Computed values

r2SCAN+rVV10 run on hydroxylated monoclinic ZrO2(-111), with 4.5 bridging OH per nm², H2O adsorbed on a full inhibitor layer of 3-hexyne (bound by hexyne + H* → C6H11*; 3.0 per nm²), 1.33 nm² cell finished: closest O···Zr contact, O of the molecule to Zr of the surface = 2.32 angstrom, closest H···O contact, H of the molecule to O of the surface = 1.66 angstrom, maximum fractional increase in the molecule's O-H bond length upon adsorption = 4 %, net charge of the adsorbed molecule by Bader charge analysis = 0.00 e